An ordered monolayer of the phosphonic acid C6H6F9O3P (R-PO(OH)2 → RPO3H* + H*, R = 1H,1H,2H,2H-perfluorohexyl, H* on a surface anion) on adsorbate-free rutile-type TiO2(110) (coverage 2.61 molecules nm⁻², 1 per surface cell) was studied in rev-vdW-DF2 (remark: sensitive to the slab's thickness), where its N_gauche in the tails equals 0 per cell, its average number of bonds to the surface equals 2 per molecule and its average adsorbate–substrate bond length d(O–Ti) equals 2.04 Å.
Within PBEsol on rescaled r2SCAN geometries, a free-standing 0.45 nm diameter [100] nanowire of PdSi (space group Pnma) (6 atoms per repeat, as Pd3Si3) (remark: partly reconstructed from the ideal cut) is found to have a smearing-broadened DOS(E_F) for an in-gap Fermi level of 0.0048 states/(eV atom).
Al(CH3CH(CH2)CH3)3 adsorbed on Al/Ni-terminated NiAl(110) precovered with 1.2 iPr-amd per nm² (1.64 nm² cell, iPr-amd: N,N'-diisopropylacetamidinate) was studied in RPBE//rev-vdW-DF2 (remark: the same calculation in rev-vdW-DF2 missed its lab check on clean surfaces; it may split as it lands), where its adsorption energy (negative values indicate binding) equals 1.03 eV.
Within r2SCAN+rVV10, the reaction Si-O + HCl → Si-Cl + H-O of one molecule with one Si-O bond in amorphous Al2SiO5 (mean over 2 typical bonds) (remark: barely checked against measurements; a learned potential made the glass; probably about 0.2 eV too low, to judge by coupled cluster on molecules; the search is unsure in glasses with a metal; many such bonds gave no path; the molecule may have easier ways to react; at some sites it includes a lasting rearrangement of the glass) is found to have a saddle-point energy (isolated molecule + pristine glass taken as zero) of 2.08 eV.
The reaction P=O + HCl → P(Cl)-OH of one molecule with one P=O bond in Si32P4O74 model of phosphosilicate glass with one phosphorus atom per eight silicon atoms (attack on P at one representative 1.45 Å double bond whose O is attached to 1 P, with P–O distances of 1.45, 1.55, 1.55 and 1.59 Å around the attacked atom) was studied in r2SCAN+rVV10 (remark: the glass is a bond-switching model), where its zero-point energy correction to the pre-reaction complex energy (relative to the free gas and the empty glass) equals 0.06 eV and its zero-point contribution to the energy of reaction (referenced to the isolated molecule and pristine glass) equals 0.17 eV.
Within harmonic transition-state theory on optB88-vdW//rev-vdW-DF2, the reaction (CH3)2NNH2* → CH3N(CH2)NH2* + H* on Co(0001) (remark: the same calculation in rev-vdW-DF2 missed its lab check on barriers) is found to have a decadic logarithm of the forward rate coefficient in s⁻¹ at 200 °C of 4.7, a decadic logarithm of the forward rate coefficient in s⁻¹ at 300 °C of 6.1, a decadic logarithm of the forward rate coefficient in s⁻¹ at 400 °C of 7.1, a log10 of the reverse rate coefficient in s⁻¹ per surface site at 300 °C, for unit coverages of the reacting species of 5.1 and a log10 of the reactive sticking coefficient at 300 °C of -0.6.
a lone Bi ad-atom on Pt(100) was studied in RPBE (remark: the same calculation in r2SCAN+rVV10 missed its lab check on metal adatoms), where its adsorption energy relative to the free atom (negative = bound) equals -4.616 eV.
Dissolved In in Mo2C (space group Pbcn) (rich limits set by the pure elements or spontaneous vacancies, ignoring other compounds) was studied in r2SCAN (remark: this method missed its lab check), where its equilibrium activation energy for diffusion by the Mo vacancy mechanism, relative to its most stable site (Mo-rich limit) equals 4.96 eV and its Q (V_Mo mechanism, equilibrium, C-rich, from the most stable site) equals 4.70 eV.
lithium and silicon co-doped AlN, rocksalt phase, at 2.08% and 4.17% of the cation sites, respectively (0 GPa, Al45Si2LiN48 quasirandom supercell, single configuration) was studied in LDA (remark: the same calculation in r2SCAN+rVV10 missed its lab check), where its ΔE vs. wurtzite (B4) equals 199.3 meV per formula unit.
the conversion of surface-bound NH3 to surface-bound NH2 and one H adatom on Mo(321) with acac preadsorbed at an areal density of 1.8 nm⁻² (1.67 nm² cell, acac: acetylacetonate) was studied in rev-vdW-DF2 (remark: not checked against measurements; the layer has a lower arrangement that the search missed), where its ΔE of reaction with adsorbates at infinite separation equals -1.43 eV.
A Co substitutional on Hf in zircon-type HfO4Si (charge 0, spin 5/2, about Cs symmetry, nucleus: Co with 6 O at 1.98 to 2.12 Å, part of the defect and with the most spin) was studied in DD-PBE0 on HSE06 geometries (remark: transition-metal guests' couplings missed their lab check; the orbital term is left out, and may be large), where its ⁵⁹Co Fermi contact coupling constant equals -145 MHz and its ⁵⁹Co dipolar hyperfine term A_dip (A_∥ = A_iso + 2A_dip) equals 35.0 MHz.
Within HSE06, the vacancy–vacancy complex (v_Al–v_N) in AlN (spin state with total moment 0 μB for defect charge 0 and 1 μB for defect charge -1) (remark: a lower electronic state was found; such energies were too low in their lab check) is found to have a vertical emission energy for recombination of a conduction band electron with the defect in charge state 0 of 1.77 eV, a vertical electron photoionization energy of the defect in charge state -1 of 4.43 eV, a vertical emission energy for recombination of a valence band hole with the defect in charge state -1 of 1.17 eV and an E_abs for hole photoemission to the valence band from q = 0 (vertical) of 3.82 eV.
AlP (F-43m) with Cd on 3.12% of the Al sites (7.6×10²⁰ cm⁻³) (periodic array of neutral dopants, at the undoped r2SCAN lattice, no spin-orbit coupling) was studied in r2SCAN (remark: not checked against measurements), where its energy shift of the top of the valence band on doping, with the cores of the host atoms lined up equals 0.164 eV, its unfolded spectral weight of the valence band maximum equals 76 %, its percentage contribution of cadmium to the valence band maximum (VBM) equals 6.3 %, its conduction-band shift ΔE_c relative to the undoped crystal, aligned at the host cores equals 0.061 eV, its unfolded spectral weight of the conduction band minimum equals 98 % and its Cd contribution to the conduction band minimum equals 1.5 %.
Within RPBE on r2SCAN geometries, Ir migration by the interstitial mechanism in TaN (space group P-62m) (remark: not checked against measurements; may not be converged with the cell's size) is found to have a solution energy at the highest saddle point, relative to bulk Ir of 10.31 eV.
A C atom (in C2H5O; bonded to 2 H, O and C) of reacted EtOH (split into C2H5O (on Si) and H (on C)) on clean 4H-SiC(11-20) surface (θ = 0.93 nm⁻²) was studied in PBEsol ΔSCF on r2SCAN+rVV10 geometries (remark: not checked against measurements; other products may be lower), where its ΔE_B C 1s (ref. C bonded to 2 H, O and C in gaseous EtOH) equals -1.26 eV.
Within r2SCAN, a suspended (10-11)-oriented film, 0.43 nm in thickness, of NbSi2 (space group P6222, no. 180) ([11-2-3] transport at 300 K, 11-atomic-layer slab with two Si-terminated surfaces, each cleaved 0.67 Å above the underlying Si layer) (remark: not checked against measurements; the relaxation wasn't fully converged; magnetic here, unlike the bulk, perhaps spuriously; functionals differ widely on its moments; very sensitive to the Fermi level) is found to have a width-normalized ballistic conductance at ΔE_F = -0.2 eV of 2.09 G₀/nm, a width-normalized ballistic conductance at ΔE_F = -0.1 eV of 1.29 G₀/nm, a width-normalized ballistic conductance at ΔE_F = +0.1 eV of 1.83 G₀/nm and a width-normalized ballistic conductance at ΔE_F = +0.2 eV of 1.98 G₀/nm.
The etch step (*O)SiF(CH3)2 + HF(g) + NH3(g) → *OH + NH3(g) + SiF2(CH3)2(g) (HF breaking the last Si-O back bond, with NH3 as the proton's relay) on SiO2(101) surface in the α-cristobalite phase with a silanol number of 4.9 OH/nm² (single silanols) (in-plane cell area of 1.63 nm²) was studied in r2SCAN+rVV10 (remark: a proton is already shared or passed in the adsorbed state), where its change in zero-point energy from the adsorbed reactant to the transition state equals -0.07 eV and its zero-point vibrational energy (ZPVE) correction to the coadsorption energy of the two unreacted molecules equals 0.26 eV.
P on In's site next to P on In's site in zinc-blende InP (space group F-43m) (charge 0, C1 symmetry, atom: the defect's P with the shorter distance to its nearest P, with 3 P as neighbours) was studied in r2SCAN (remark: further local modes may be missing), where its on-site force constant along the stiffest axis (all other atoms fixed) equals 13.8 eV/Å², its middle eigenvalue of the on-site force-constant matrix with all other atoms held fixed equals 10.3 eV/Å² and its on-site force constant along the softest direction (all other atoms fixed) equals 6.09 eV/Å².
A Cl atom (in ClSi; bonded to Si) of reacted Si2Cl6 (split into Cl3Si (on Pd), 2 × Cl (on Pd) and ClSi (on Pd)) on bare Pd(111) (coverage 0.95 per nm²) was studied in r2SCAN+rVV10 (remark: other products may be lower), where its length of the Cl–Si bond equals 2.02 Å and its height above the topmost non-hydrogen atom of the adsorbate-free surface equals 3.6 Å.
An O atom (bonded to 1 Si at 1.56 Å and 1 Hf at 2.00 Å with an angle of 126°; 4.0 Å from the defect's centre; 0.1 Å into the amorphous HfO2 from the SiO2/HfO2 interface nearest the channel's upper face) at an O vacancy (charge 0; 3.5 Å into the amorphous HfO2 from the SiO2/HfO2 interface nearest the channel's upper face) in a stack of HfO2/SiO2/Si(001) was studied in r2SCAN ΔSCF on HSE06 geometries (remark: atoms' shifts narrowly missed their lab check; one small model of the interface), where its O 1s core-level shift relative to the same atom in the defect-free structure equals -0.03 eV.
Sr-Ge co-doped wurtzite GaN with 4.17% Sr and 4.17% Ge on the cation sites (fully relaxed, one Ga44Sr2Ge2N48 SQS, uniform switching through the layered hexagonal (P6_3/mmc) structure) was studied in PBEsol (remark: the same calculation in r2SCAN+rVV10 missed its lab check; real films switch at far lower fields), where its intrinsic coercive field from the maximum slope of the switching path, forward equals 40.7 MV/cm and its intrinsic switching field from the maximum slope of the energy path, backward equals 41.2 MV/cm.
Within HSE06+rVV10 on r2SCAN+rVV10 geometries, one Rh atom on defect-free freestanding single-layer 1T-PtSe2 (remark: the same calculation in r2SCAN+rVV10 missed its lab check; may not be converged; at its deepest site the atom has taken the place of one Pt, which it pushed off) is found to have a binding energy at the most stable site, relative to the free atom (positive = bound) of 2.44 eV.
H interstitial adjacent to the In-terminated InAs(001)/HfO2 interface (0.8 Å into the amorphous HfO2 from interface 1, the upper cation-terminated (001) face of InAs against HfO2, bonded to 1 O at charge +1, bonded to 1 Hf + 1 In at charge -1) was studied in HSE06 (remark: one site in one model; one charge is only metastable; this method missed its lab check; includes rebonding), where its mass-weighted atomic displacement on charge capture or emission, ΔQ (+1/-1) equals 15.7 amu^½ Å.
Within r2SCAN+rVV10, the reaction OH(surface) + HCl(g) → Cl(surface) + H2O(g) on OH-covered m-ZrO2(001) with 7.5 nm⁻² bridge-bonded OH, after one-for-one Cl-for-OH exchange of 0.9 OH nm⁻² (cell area 1.07 nm²) (remark: not checked against measurements) is found to have a mean energy of reaction for building up this coverage from zero of -0.01 eV.